According to r²SCAN, AtLu3O4 (space group P4/mmm, #123) has an E_f of -3.37 eV per atom.